First-principles data

YScTe2SeS (P1), temperature: 600, bands: hse06, carriers: holes, doping: 19 | AMSET without the carriers' screening of phonons (r2SCAN's bands fitted to HSE06's, with spin-orbit coupling) | ratio of POP to total scattering rate for holes in the pristine crystal at T = 600 K 75 % | intrinsic hole–polar-phonon scattering rate at 600 K 68.6 per ps | hole conductivity σ_p from AMSET (10¹⁹ holes/cm³, 600 K) 190 S/cm | S (AMSET, p = 10¹⁹ cm⁻³, T = 600 K) 371 μV K⁻¹
stannous sulfide (SnS) (Ama2), temperature: 600, bands: hse06, carriers: holes, doping: 19 | AMSET without the carriers' screening of phonons (r2SCAN's bands fitted to HSE06's, with spin-orbit coupling) | ratio of POP to total scattering rate for holes in the pristine crystal at T = 600 K 83 % | intrinsic hole–polar-phonon scattering rate at 600 K 106.7 per ps | S (AMSET, p = 10¹⁹ cm⁻³, T = 600 K) 280 μV K⁻¹